With HSE06, we obtain for Sr3ScInSb4 [Pnnm] a magnetization M of 0.00 Bohr magnetons per atom.

Calculations on FePdAl2 [Fm-3m] with r2SCAN+rVV10 yield a magnetization M of 0.00 Bohr magnetons per atom.

Calculations on BaZnSb2O5 [C2/c] with r²SCAN yield a magnetization M of 0.00 Bohr magnetons per atom.

Calculations on Ga2RuO5 [C2/m] with r²SCAN yield a magnetization M of 0.00 Bohr magnetons per atom.

With r2SCAN+rVV10, we obtain for Cs2In3 [I4/mmm] a magnetization M of 0.00 Bohr magnetons per atom.

With r²SCAN, we obtain for TcMn2Fe [Pmmm] a magnetization M of 0.72 Bohr magnetons per atom.

Calculations on CeTm2O4 [R-3m] with r2SCAN+U (remark: 4f moments left out) yield a magnetization M of 0.00 Bohr magnetons per atom.

With r²SCAN, we obtain for YCo3Ti2N4 [C2/m] (remark: the magnetic order is undecided) a magnetization M of 0.50 Bohr magnetons per atom.

Calculations on Li3O [P21/m] with r²SCAN yield a magnetization M of 0.00 Bohr magnetons per atom.

Calculations on ZrAuTl [F-43m] with r²SCAN yield a magnetization M of 0.00 Bohr magnetons per atom.

Calculations on RuSiO6 [Cm] with r2SCAN+rVV10 (remark: the magnetic order is undecided) yield a magnetization M of 0.06 Bohr magnetons per atom.

With r²SCAN, we obtain for HfBeB2 [Pnma] a magnetization M of 0.00 Bohr magnetons per atom.

Calculations on FeGa3O6 [P-6m2] with r2SCAN+rVV10 yield a magnetization M of 0.00 Bohr magnetons per atom.

With r²SCAN, we obtain for LaMoGa [Imma] a magnetization M of 0.00 Bohr magnetons per atom.

Calculations on paraelectric BaAl2O4 with SCAN yield a magnetization M of 0.00 Bohr magnetons per atom.

With r²SCAN, we obtain for Mg6Ga2O9 [R-3m] a magnetization M of 0.00 Bohr magnetons per atom.